DFT results

| compound | symmetry | system | functional | remark | result |
|---|---|---|---|---|---|
| beta-gallium oxide | - | gallium–nitrogen complex (Ga_i–N_O), charge +1, spin 1/2, on the O site with 3 Ga at a mean 1.87 Å, about Cs symmetry, nucleus: O with 3 Ga at 1.81 to 1.94 Å, 4.41 Å from the atom with the most spin, mean of 4 alike | PBEsol on HSE06 geometries | this charge is never the stable one | isotropic ¹⁷O hyperfine coupling a -9.31 MHz; axial ¹⁷O hyperfine coupling b (A∥ = a + 2b) -0.36 MHz; quadrupole coupling eQVzz/h of ¹⁷O 5.22 MHz; net spin on the atom (in its Voronoi cell) 0.004 electrons |
| GaN(0001) with an overlayer of Al2SiO5 | - | N atom (bonded to 1 Ge at 1.80 Å and 3 Ga at 2.00 to 2.08 Å; bonded to the added Ge; 1.5 Å into the GaN from the interface at the Ga face (0001) of GaN) at a Ga dangling bond (backed by three N) with Ge in place of the Ga (charge +2; 1.3 Å into the GaN from the interface at the Ga face (0001) of GaN) in a stack | r2SCAN ΔSCF on HSE06 geometries | atoms' shifts narrowly missed their lab check; one small model of the interface | core-level N 1s binding-energy shift (relative to the mean line inside the GaN without the defect) 1.82 eV |
| product adduct in the gas-phase ligand-exchange reaction of Al(C2H5)(CH3)2 with Zn(C2H5)2 to give Al(C2H5)2(CH3) and Zn(C2H5)(CH3) | - | S = 0 | ωB97M-V//ωB97X-D3(BJ) | not checked against measurements | enthalpy at 298 K relative to the separated reactants -49.8 kJ/mol |
| amorphous oxide of In and Ga in the atomic ratio 2:1 | - | O atom (bonded to 2 In and 1 Ga; 1.54 Å from the defect) at interstitial H (charge +1; as a hydroxyl; nearest metals In at 2.5 Å, In at 2.6 Å, In at 2.8 Å, Ga at 2.8 Å and In at 3.1 Å) | DFT-r2SCAN | not checked against measurements; a learned potential made the glass; without the cell's charged background, about 0.2 eV higher per unit of positive charge; with the core hole its sign may differ | initial-state O 1s binding-energy shift (relative to its element's mean in the defect-free film) -0.05 eV; initial-state O 1s binding-energy shift (relative to the same atom without the defect) 0.42 eV |
| HF2⁻ attack on a Sn(OH)3-OSn(OH)3 cluster representing SnO2 with Sn–O bond rupture in aqueous medium | - | pathway with the entering group first bound to the metal, at 1 M etchant with 2 more explicit waters | LC-ωPBE-D3(BJ)/SMD//B3LYP-D4 | this method missed its lab check; the metal has fewer neighbors than in many solids, so may react far more easily than its film; the metal may hold too few waters; ωB97M-V's barriers on metals are below measured ones; forms with a further bridge, which can be much lower, were left out | Gibbs energy barrier at 25 °C (largest rise from the reactants or any minimum reached first) 56.0 kJ/mol; log10 of the Eyring rate per bond in s⁻¹ (25 °C, 1 mol/L of etchant) 3.0 |
| MeOH adsorbed on fluorinated bixbyite In2O3(111), with 10.1 F per nm² | - | associative (non-dissociative) adsorption at 0.56 nm⁻² | HSE06-D3//r2SCAN+rVV10 | not checked against measurements; one of several forms of this termination | adsorption energy (negative if bound) -1.29 eV |
| clean Pt(111) single-crystal surface | - | ordered monolayer of the phosphonic acid C6H7O3P (R-PO(OH)2 → RPO3* + H2, R = phenyl), areal density 4.28 nm⁻², 2-molecule supercell | BEEF-vdW on rev-vdW-DF2 geometries | not checked against measurements | reaction energy per molecule (from the uncoated surface and the gas, negative if favourable) 0.43 eV; work function of the uncoated surface 5.92 eV |
| ZnTe | F-43m | vacancy of Te, net spin 1 μB at charge +1 and 0 μB at charge 0 | DD-r2SCAN | one charge is never the lowest (negative U) | mass-weighted displacement ΔQ between the charge states (+1/0) 13.82 amu^½ Å; largest displacement of an atom between the charge states (+1/0) 1.35 Å |
| HfSiO4 | I41/amd | Cu on Hf's site, net spin 3 μB at charge 0 and 2 μB at charge -1 | DFT-r2SCAN | the same atoms are lower as another defect; the spin is unsure; from an extrapolated curve; such barriers missed their lab check, and real ones can be far lower | classical capture barrier from the configuration-coordinate curves (hole capture at charge -1) 0.02 eV; Marcus capture barrier (hole capture at charge -1) 0.03 eV |
| ordered Hf0.5Zr0.5O2 | #7 | tungsten–aluminum complex (W_Hf–Al_Hf), polar orthorhombic phase, Hf and Zr in alternate (001) planes, charge -1, spin 1, about C1 symmetry, nucleus: Zr with 7 O at 2.02 to 2.34 Å, 3.41 Å from the atom with the most spin | DD-PBE0 on HSE06 geometries | hardly checked against measurements for such a metal; the isotropic part lacks core polarization | axial ⁹¹Zr hyperfine coupling b (A∥ = a + 2b) 0.24 MHz |
| (V_O + H) near the interface of polar-oriented GaN with overlying SiO2 | - | depth 5.8 Å in a-SiO2 from interface 1 with the Ga face (0001) of GaN | DFT-r2SCAN | one site in one model; shallow levels aren't counted; the passivant doesn't stay bonded at the defect; the defect moves or rebonds away from this site | stable charge with the Fermi level at the VBM of GaN 3 e; stable charge with the Fermi level at the CBM of GaN 1 e |
| SiH3CH3* dissociation into SiH2CH3* and H* on Si-terminated Mo3Si(110) with 17.7 preadsorbed F atoms per nm² | - | slab cell with a surface area of 1.35 nm² | rev-vdW-DF2 | the surface itself rearranges; the layer rearranges into a higher form than its reference, and a lower one may exist | Si-H distance in the transition state (breaking bond) 2.36 Å; magnitude of the transition state's imaginary frequency (rigid slab) 349 cm-1; net Bader charge on the adsorbate in the transition state -0.09 e; zero-point correction to the forward barrier -0.03 eV |
| the reaction 5 Ti(CH3)Cl3(g) + 7 Si3H8(g) → Ti5Si3(s) + 3 SiH3CH3(g) + 15 SiH3Cl(g) + 2 CH4(g) | - | - | rev-vdW-DF2 | this method missed its lab check, putting depositions too far uphill | electronic reaction energy -3.88 eV; reaction free energy with each gas at 1 bar (200 °C) -7.06 eV; reaction free energy with each gas at 1 bar (300 °C) -7.73 eV; reaction free energy with each gas at 1 bar (400 °C) -8.37 eV |
| the reaction C2H2* → 2 CH* on Al-terminated D023-ZrAl3(110) | - | - | harmonic transition-state theory on r2SCAN+rVV10//rev-vdW-DF2 | the same calculation in rev-vdW-DF2 missed its lab check on barriers | log10 of the forward rate constant in s⁻¹ (200 °C) 0.4; log10 of the forward rate constant in s⁻¹ (300 °C) 2.7; log10 of the forward rate constant in s⁻¹ (400 °C) 4.3; log10 of the backward rate constant in s⁻¹ (300 °C, per site at unit coverages) 1.1; log10 of the reaction probability per collision from the gas (300 °C) 0.0 |
| a-SiO2 slab with a surface OH concentration of 4.1 per nm² | - | reaction O-H* + O-B(OEt)2* → (O)2B(OEt)* + EtOH (later ligand exchange; following O-H* + B(OEt)3 → O-B(OEt)2* + EtOH; the grafted B is bonded to one O of the surface), A_cell = 1.45 nm² | HSE06-D3(BJ)//r2SCAN+rVV10 | one patch of a glass that a learned potential made | calculated gap of the thin slab with its surface states (before the step) 6.99 eV; highest occupied level of the slab (before the step, relative to vacuum) -8.41 eV; lowest unoccupied level of the slab (before the step, relative to vacuum) -1.41 eV; calculated gap of the thin slab with its surface states (at the transition state) 6.24 eV; calculated gap of the thin slab with its surface states (after the step, with any gaseous product gone) 7.31 eV; highest occupied level of the slab (after the step, with any gaseous product gone, relative to vacuum) -8.78 eV |
| OH-terminated m-ZrO2(-111) (4.5 bridging OH nm⁻²) | - | surface Zr atom (bonded to 6 O, and to Cl of the adsorbate; 1.5 Å below the adsorbate-free surface's top heavy atom; one of 2 alike) beside intact adsorbed AlCl3, areal coverage of 0.75 per square nanometer | HSE06 ΔSCF on r2SCAN+rVV10 geometries | its lab check passed, but had no case like this; its calibration, in a metal, may not carry over; a bond of the surface opens; less sure for a transition metal in a compound | core-level Zr 3d5/2 binding energy (from the vacuum level of the adsorbate-free surface, calibrated to one measured line) 186.18 eV |